Calculated properties

When the reaction Ni(EtCp)2(g) + 14 H2O2(g) → Ni(s) + 14 CO2(g) + 23 H2(g) is calculated with RPBE//rev-vdW-DF2 (remark: this method missed its lab check, putting depositions too far uphill), the reaction energy (electronic) is -37.62 eV, the Gibbs free energy of reaction at 200 °C and 1 bar partial pressure of each gas is -54.13 eV, the Gibbs free energy of reaction at 300 °C and 1 bar partial pressure of each gas is -56.66 eV and the Gibbs free energy of reaction at 400 °C and 1 bar partial pressure of each gas is -59.22 eV.
When the reaction RuCp2(g) + 25/3 O3(g) → Ru(s) + 10 CO2(g) + 5 H2O(g) is calculated with optB88-vdW//rev-vdW-DF2 (remark: this method missed its lab check, putting depositions too far uphill), the reaction energy (electronic) is -64.23 eV, the Gibbs free energy of reaction at 200 °C and 1 bar partial pressure of each gas is -67.61 eV, the Gibbs free energy of reaction at 300 °C and 1 bar partial pressure of each gas is -68.41 eV and the Gibbs free energy of reaction at 400 °C and 1 bar partial pressure of each gas is -69.20 eV.
We ran rev-vdW-DF2 on the reaction ScCp3(g) + 5/4 SiH3Cl(g) → ScSi(s) + 3 CpH(g) + 1/4 SiHCl3(g) + 1/2 HCl(g) (remark: this method missed its lab check, putting depositions too far uphill) and found that its reaction energy (electronic) is 1.71 eV, its Gibbs free energy of reaction at 200 °C and 1 bar partial pressure of each gas is 0.66 eV, its Gibbs free energy of reaction at 300 °C and 1 bar partial pressure of each gas is 0.42 eV and its Gibbs free energy of reaction at 400 °C and 1 bar partial pressure of each gas is 0.20 eV.
When the reaction Ti(N(CH3)2)3Cp(g) + 1/3 Si3H8(g) → TiSi(s) + 3 CH3NCH2(g) + 5/2 C2H4(g) + 1/3 H2(g) is calculated with RPBE//rev-vdW-DF2 (remark: this method missed its lab check, putting depositions too far uphill), the reaction energy (electronic) is 2.64 eV, the Gibbs free energy of reaction at 200 °C and 1 bar partial pressure of each gas is -0.94 eV, the Gibbs free energy of reaction at 300 °C and 1 bar partial pressure of each gas is -1.63 eV and the Gibbs free energy of reaction at 400 °C and 1 bar partial pressure of each gas is -2.32 eV.
We ran RPBE//rev-vdW-DF2 on the reaction 5 Ti(N(CH3)2)2Cl2(g) + 22 SiHCl3(g) → Ti5Si3(s) + 19 SiCl4(g) + 10 CH3NCH2(g) + 16 H2(g) (remark: this method missed its lab check, putting depositions too far uphill) and found that its reaction energy (electronic) is 16.80 eV, its Gibbs free energy of reaction at 200 °C and 1 bar partial pressure of each gas is 5.57 eV, its Gibbs free energy of reaction at 300 °C and 1 bar partial pressure of each gas is 3.70 eV and its Gibbs free energy of reaction at 400 °C and 1 bar partial pressure of each gas is 1.80 eV.
We ran optB88-vdW//rev-vdW-DF2 on the reaction W(CH3)6(g) + 3 chd(g) → W(s) + 3 C6H6(g) + 6 CH4(g) (chd: 1,3-cyclohexadiene) (remark: this method missed its lab check, putting depositions too far uphill) and found that its reaction energy (electronic) is -7.68 eV, its Gibbs free energy of reaction at 200 °C and 1 bar partial pressure of each gas is -10.73 eV, its Gibbs free energy of reaction at 300 °C and 1 bar partial pressure of each gas is -11.32 eV and its Gibbs free energy of reaction at 400 °C and 1 bar partial pressure of each gas is -11.91 eV.
When the reaction Co(CH2CHCH2)(CO)3(g) + 3 O2(g) → Co(s) + 3 CO2(g) + 3 CO(g) + 5/2 H2(g) is calculated with optB88-vdW//rev-vdW-DF2 (remark: this method missed its lab check, putting depositions too far uphill), the reaction energy (electronic) is -9.53 eV, the Gibbs free energy of reaction at 200 °C and 1 bar partial pressure of each gas is -12.72 eV, the Gibbs free energy of reaction at 300 °C and 1 bar partial pressure of each gas is -13.28 eV and the Gibbs free energy of reaction at 400 °C and 1 bar partial pressure of each gas is -13.84 eV.
We ran RPBE//rev-vdW-DF2 on the reaction 1/3 [CuCl]3(g) + 1/2 CH3CH(CH3)OH(g) → Cu(s) + 1/2 CH3C(CH3)O(g) + HCl(g) (remark: this method missed its lab check, putting depositions too far uphill) and found that its reaction energy (electronic) is 0.29 eV, its Gibbs free energy of reaction at 200 °C and 1 bar partial pressure of each gas is -0.24 eV, its Gibbs free energy of reaction at 300 °C and 1 bar partial pressure of each gas is -0.33 eV and its Gibbs free energy of reaction at 400 °C and 1 bar partial pressure of each gas is -0.42 eV.
When the net reaction Ni(CO)4(g) + 2Al(CH3)2Cl(g) = NiAl(s) + Al(CH3)Cl2(g) + 4CO(g) + 3CH3(g) is calculated with RPBE//rev-vdW-DF2 (remark: this method missed its lab check, putting depositions too far uphill), the reaction energy (electronic) is 6.57 eV, the Gibbs free energy of reaction at 200 °C and 1 bar partial pressure of each gas is 2.97 eV, the Gibbs free energy of reaction at 300 °C and 1 bar partial pressure of each gas is 2.32 eV and the Gibbs free energy of reaction at 400 °C and 1 bar partial pressure of each gas is 1.67 eV.
We ran r²SCAN+rVV10//rev-vdW-DF2 on the deposition of one formula unit of solid CoSi2 from one CoH(PF3)4(g) and 4 SiH3Cl(g), releasing 4 PF3(g), 2 SiCl2(g) and 13/2 H2(g) (remark: this method missed its lab check, putting depositions too far uphill) and found that its reaction energy (electronic) is 4.55 eV, its Gibbs free energy of reaction at 200 °C and 1 bar partial pressure of each gas is -0.79 eV, its Gibbs free energy of reaction at 300 °C and 1 bar partial pressure of each gas is -1.78 eV and its Gibbs free energy of reaction at 400 °C and 1 bar partial pressure of each gas is -2.77 eV.
We ran RPBE//rev-vdW-DF2 on the reaction 5 MoH2Cp2(g) + 6 SiH2I2(g) → Mo5Si3(s) + 10 CpH(g) + 3 SiI4(g) + 6 H2(g) (remark: this method missed its lab check, putting depositions too far uphill) and found that its reaction energy (electronic) is -3.28 eV, its Gibbs free energy of reaction at 200 °C and 1 bar partial pressure of each gas is -8.32 eV, its Gibbs free energy of reaction at 300 °C and 1 bar partial pressure of each gas is -9.41 eV and its Gibbs free energy of reaction at 400 °C and 1 bar partial pressure of each gas is -10.47 eV.
We ran r²SCAN+rVV10//rev-vdW-DF2 on the reaction Rh(C2H4)2Cp(g) + 5 NH3(g) → Rh(s) + 2 C2H4(g) + 5 HCN(g) + 15/2 H2(g) (remark: this method missed its lab check, putting depositions too far uphill) and found that its reaction energy (electronic) is 11.64 eV, its Gibbs free energy of reaction at 200 °C and 1 bar partial pressure of each gas is 4.21 eV, its Gibbs free energy of reaction at 300 °C and 1 bar partial pressure of each gas is 3.04 eV and its Gibbs free energy of reaction at 400 °C and 1 bar partial pressure of each gas is 1.85 eV.
When the reaction ZrBr4(g) + 13/6 [AlI3]2(g) + 13/2 H2(g) → ZrAl3(s) + 4/3 AlBr3(g) + 13 HI(g) is calculated with RPBE//rev-vdW-DF2 (remark: this method missed its lab check, putting depositions too far uphill), the reaction energy (electronic) is 12.71 eV, the Gibbs free energy of reaction at 200 °C and 1 bar partial pressure of each gas is 8.95 eV, the Gibbs free energy of reaction at 300 °C and 1 bar partial pressure of each gas is 8.27 eV and the Gibbs free energy of reaction at 400 °C and 1 bar partial pressure of each gas is 7.60 eV.